DFT results

* amorphous 1:1:4 indium-gallium-zinc oxide, 11 non-hydroxyl O atoms (those within 4 Å of the defect) at interstitial H (charge -1; as a hydroxyl; nearest metals Ga at 2.4 Å, Zn at 2.5 Å, Zn at 2.6 Å, Ga at 2.8 Å and Ga at 3.0 Å): DFT-r2SCAN (remark: not checked against measurements; a learned potential made the glass; it may ionize in a larger cell; metals trap two of the electrons, and in HSE06 such forms are almost never as stable as charge +1; without the cell's charged background, about 0.2 eV higher per unit of positive charge) mean O 1s ΔBE (initial state, same atoms, defective minus defect-free) -0.05 eV
* rocksalt TaC (Fm-3m, No. 225), at the r2SCAN equilibrium geometry: DFT-HSE06 average Fermi velocity 11.6 ×10⁵ m/s
* InGaZnO4 (P2/m, No. 10), defect pair of Ga-site Si and a missing Zn atom, Ga and Zn ordered in rows, charge 0, spin 1/2, about C1 symmetry, nucleus: O with 3 In at 2.09 to 2.10 Å, 3.07 Å from the atom with the most spin: DFT-HSE06 (remark: this charge is never the stable one) oxygen-17 hyperfine interaction tensor eigenvalue closest to zero -2.70 MHz, oxygen-17 hyperfine interaction tensor eigenvalue with the middle absolute value -2.93 MHz, principal component of A(¹⁷O) with the largest absolute value -18.7 MHz, core correction A1c to the ¹⁷O Fermi-contact hyperfine coupling 4.29 MHz
* gas-phase dissociation Y(iPr-fmd) → Y + iPr-fmd, iPr-fmd: N,N'-diisopropylformamidinato: B2GP-PLYP-D3(BJ)//ωB97X-D3(BJ) (remark: not checked against measurements; an atom's spin-orbit lowering may be too small) BDE at 0 K 4.84 eV
* amorphous SiO2 with 4.1 Si-CH3 per nm², C atom (in C4H8O; bonded to 3 H and C) of reacted butanal (turned into C5H11O (with CH3 from the slab, on Si)), coverage 0.69 per nm²: r²SCAN+rVV10 (remark: one small patch, and a learned potential made the glass; other products may be lower) r(C-H) 1.09 Å, C-C bond distance 1.52 Å, height above the topmost non-hydrogen atom of the adsorbate-free surface 2.6 Å
* atomic N adsorbed on Ru(0001) precovered with 1.3 PhEt per nm², 1.59 nm² cell, PhEt: ethylbenzene: rev-vdW-DF2 (remark: this method missed its lab check on clean surfaces) E_form using NH3 gas and H2 gas as references -0.39 eV
* gaseous OsO2, name: osmium dioxide: ωB97M-V//ωB97X-D3(BJ) (remark: not checked against measurements; not a one-electron transition, so may not be a spectrum's first strong band) anion vertical electron detachment energy (VEDE) 3.09 eV
* Si(100)-(2×1) passivated with one H per dimer atom (two per dimer), etch step (*O)(*Si)(*SiH)SiF + HF(g) → (*O)(*SiH)SiF2 + *SiH (HF breaking the Si-Si back bond; O inserted in one of its back bonds), cell area 1.18 nm²: transition-state theory on RPBE//r²SCAN+rVV10 (remark: r2SCAN+rVV10 missed its lab check on barriers) log10 r (r in s⁻¹ per free site) from the gas phase at 1 Torr, 25 °C -21.9, log10 r (r in s⁻¹ per free site) from the gas phase at 1 Torr, 250 °C -11.2, log10 r (r in s⁻¹ per free site) from the gas phase at 1 Torr, 600 °C -5.4
* amorphous In-Ga-Zn oxide (In:Ga:Zn = 2:1:1), O atom (bonded to 2 In and 2 Zn; 2.44 Å from the defect) at interstitial H (charge -1; as a hydroxyl; nearest metals In at 2.5 Å, Zn at 2.6 Å, Ga at 2.6 Å, In at 2.6 Å and In at 3.0 Å): HSE06 on r²SCAN geometries (remark: such values missed their lab check; a learned potential made the glass; it may ionize in a larger cell; metals trap two of the electrons, and in HSE06 such forms are almost never as stable as charge +1; includes a lasting rearrangement of the glass; the sign means little, as η is near 1) nuclear quadrupole coupling constant C_Q of ¹⁷O -1.62 MHz
* gaseous ZrCl3(O2CH), name: trichloro(formato)zirconium: ωB97X-D3(BJ) minimum Cl-Zr-O angle 89 degrees, largest angle subtended at Zr by Cl and O 148 degrees, O–Zr–O angle 59 degrees
* yttrium-doped wurtzite AlN (8.33% of cation sites) with dopants filling consecutive basal planes in turn, σ = 0, Al44Y4N48 supercell: DFT (LDA) (remark: not checked against measurements) unit-cell dimension a 3.142 Å, c 5.017 Å
* Cu2O(100) with 5.6 bridging OH per nm² (a model of copper's native oxide), reaction HfI4 → HfI3* + I* (with one of the surface's OH pulled off it and onto the Hf in the product's settled form), 1.43 nm² cell, gas at 10 Pa: transition-state theory on optB88-vdW//r²SCAN+rVV10 (remark: r2SCAN+rVV10 missed its lab check on sticking probabilities; a lower path may exist; the saddle covers only part of the step) base-10 logarithm of the reverse rate coefficient in s⁻¹ at 250 °C 0.4, log10 of the reactive sticking probability at 250 °C 0.0
* SiI3N(C(CH3)(NCH3))(CH3) adsorbed on Si-terminated IrSi(011) (axes b < a < c): r²SCAN+rVV10//rev-vdW-DF2 (remark: the same calculation in rev-vdW-DF2 missed its lab check; a lower, chelated state may have been missed) E_ads (negative if bound) -1.76 eV, formation energy against CH4(g), NH3(g), SiH4(g), HI(g) and H2(g) 0.57 eV
* Li2PtIn (F-43m): DFT-r2SCAN (remark: not checked against measurements) electron-phonon coupling strength λ 0.410, λtr 0.412, logarithmic average phonon frequency ω_log 10.2 meV
* La,Ta-codoped polar orthorhombic ZrO2 (Pca2₁) with 6.25% La and 6.25% Ta on the cation sites, stress-free, one Zr28La2Ta2O64 SQS, homogeneous ferroelectric reversal along the tetragonal-mediated path: r²SCAN+rVV10 (remark: this method missed its lab check; probably an upper bound; real films switch at far lower fields) intrinsic coercive field from the maximum slope of the switching path, forward 9.3 MV/cm, intrinsic Ec from the steepest slope of the path (backward) 7.7 MV/cm
* H2 on hydroxylated β-Ga2O3(010) carrying 5.8 on-top and 5.8 bridging OH groups per square nanometre, adsorbed without dissociation, 0.73/nm²: r²SCAN+rVV10 shortest nonbonded H···Ga distance between adsorbate H and surface Ga 2.72 Å, largest H-H bond length change, adsorbed minus free molecule 0.007 Å
* gaseous Nb(NH2), name: amidoniobium: ωB97M-V//ωB97X-D3(BJ) (remark: the triplet is spin-contaminated, so the true gap may differ much) triplet–quintet electronic energy gap, E(triplet) − E(quintet) 0.44 eV
* dissociation of adsorbed NH2N into adsorbed NHN and H on Mo/N-terminated β-Mo2N(001): harmonic transition-state theory on RPBE//rev-vdW-DF2 log10 of the rate constant of the forward reaction in s⁻¹ at 200 °C 5.6, log10 of the rate constant of the forward reaction in s⁻¹ at 300 °C 6.9, log10 of the rate constant of the forward reaction in s⁻¹ at 400 °C 7.8, lg(k_rev/s⁻¹) at 300 °C, site-normalised, unit coverages 0.1
* polar orthorhombic (Pca21) Hf0.5Zr0.5O2 with Al on 6.25% of the cation sites and compensating vacancies on 1.56% of the O sites, (001) film at +2% biaxial strain, one quasi-random Hf15Zr15Al2O63 cell, single domain, axis 1 the long one and 3 along the polarization as counted from fluorite: DFT (LDA) (remark: not checked against measurements) e33 piezoelectric coefficient -1.81 C/m², e31 piezoelectric coefficient -1.93 C/m², e32 piezoelectric coefficient -1.60 C/m², e15 piezoelectric coefficient -0.39 C/m², e24 piezoelectric coefficient 0.89 C/m²
* sinoite (Si2ON2), N-site As: DD-RSH-CAM shortest As–N bond length, q = +4 2.02 Å, distance of the As atom from the lattice site, charge +4 3.19 Å, shortest As–N bond length, q = +3 2.08 Å, distance of the As atom from the lattice site, charge +3 1.57 Å, shortest As–N bond length, q = +2 2.10 Å, distance of the As atom from the lattice site, charge +2 1.49 Å
* gas-phase reaction BBr3(NH3) → BBr3 + NH3: a collision-limit estimate on CCSD(T)//PBE0-D3(BJ) (remark: not checked against measurements) upper-limit estimate of log10(k∞ / s⁻¹) at T = 200 °C 5.6, upper-limit estimate of log10(k∞ / s⁻¹) at T = 300 °C 7.7, upper-limit estimate of log10(k∞ / s⁻¹) at T = 400 °C 9.2
* the gas-phase reaction CH4 → CH3 + H: a collision-limit estimate on CCSD(T)//PBE0-D3(BJ) (remark: not checked against measurements) upper-limit estimate of log10(k∞ / s⁻¹) at T = 200 °C -31.0, upper-limit estimate of log10(k∞ / s⁻¹) at T = 300 °C -22.6, upper-limit estimate of log10(k∞ / s⁻¹) at T = 400 °C -16.6
* Cl on S's site near the interface of amorphous HfO2 on monolayer MoS2, distance to interface 1 = 1.3 Å, in 1L-MoS2: HSE06+D3(BJ) (remark: one site in one model; includes a wider rearrangement of the stack; this method missed its lab check) CTL (+1/0) referenced to the VBM of single-layer MoS2 1.65 eV
* protolytic elimination of HBr from TiBr4 + HCl to form TiBr3Cl in the gas phase: PBE0-D3(BJ)//ωB97X-D3(BJ) (remark: the same calculation in ωB97M-V missed its lab check on activation energies) enthalpy of activation at 298 K (singlet pathway, from separated reactants) 42.4 kJ/mol
* gas-phase reaction Rh(thd)(CO)2 → Rh(CO)2 + thd, thd: 2,2,6,6-tetramethyl-3,5-heptanedionato: a collision-limit estimate on CCSD(T)//PBE0-D3(BJ) (remark: not checked against measurements) upper-limit estimate of log10(k∞ / s⁻¹) at T = 200 °C -25.4, upper-limit estimate of log10(k∞ / s⁻¹) at T = 300 °C -17.1, upper-limit estimate of log10(k∞ / s⁻¹) at T = 400 °C -11.2
* SiF4 adsorbed on bare Ir(111), coverage 0.98 per nm², intact: r²SCAN+rVV10 adsorption-induced deformation energy of the surface 0.00 eV, ΔE_def of the adsorbate 0.00 eV, ΔE_int of the deformed adsorbate and slab -0.35 eV, E_ads,nl (nonlocal dispersion part of the adsorption energy) -0.25 eV, ΔZPVE upon adsorption 0.01 eV, harmonic wavenumber of the highest-frequency adsorbate mode 1021 cm⁻¹
* 4H-SiC (P63mc), Ir on Si's site, on the hexagonal site of Si, net spin 1 μB at charge 0 and 2 μB at charge -1: HISS (remark: this method missed its lab check) acceptor ionization energy (0/−1) 2.58 eV, trap depth Ec − Et (0/−1) 1.11 eV
* boron–scandium pair on the aluminum sublattice at the 180-degree (21-30) domain wall in wurtzite-type AlN, IDB* with kinks 2.5 u.c. apart, migration step = shift of the existing kinks, q = 0, r1 = (0.333, 0.667, 0), r2 = (-0.667, -0.333, 0) (fractional, nonpolar parent cell), A_wall = 82 Å² per defect: r²SCAN+rVV10 (remark: not checked against measurements) defect binding energy at the domain wall, where positive values favour binding 0.261 eV, defect energy offset between the two domains, magnitude 0.000 eV
* (CH3)3CNH* → (CH3)3CN* + H* on the Si-terminated TaSi2(10-12) surface: harmonic transition-state theory on rev-vdW-DF2 (remark: this method missed its lab check on barriers) log10 of the rate constant of the forward reaction in s⁻¹ at 200 °C 3.0, log10 of the rate constant of the forward reaction in s⁻¹ at 300 °C 4.8, log10 of the rate constant of the forward reaction in s⁻¹ at 400 °C 6.1, lg(k_rev/s⁻¹) at 300 °C, site-normalised, unit coverages 4.3
* surface reaction cyclo[CH(SiCl2)CHCHCHCH]* → (C5H5)* + SiCl2* over the Si-terminated (111) plane of NiSi2: rev-vdW-DF2 (remark: a much lower path may exist) length of the breaking Si-C bond in the transition state 2.33 Å, magnitude of the imaginary vibrational wavenumber at the saddle point, slab kept rigid 145 cm⁻¹, net charge on the adsorbate at the saddle point (Bader partitioning) -0.47 e, ZPE correction to Ea,fwd -0.06 eV
* the aqueous cleavage of the Si-O bond of Si(OSiH3)2Cl-OSiH3 (a cluster model of SiO2) by HF2⁻, 3 further explicit waters, etchant at 1 mol/L, associative path: PBE0-D3(BJ)/SMD//B3LYP-D4 (remark: this method missed its lab check) activation free energy at 25 °C (largest rise from the reactants or any earlier minimum) 57.2 kJ/mol, log10 of the Eyring rate constant per bond (s⁻¹) at 25 °C and 1 M etchant 2.8
* the gas-phase dissociative ionization e⁻ + AlMe2(OSiMe3) → AlMe(OSiMe3)⁺ (rearranged) + CH3 + 2 e⁻: r²SCAN-D4//ωB97X-D3(BJ) (remark: not checked against measurements) thermodynamic threshold energy at 0 K 9.45 eV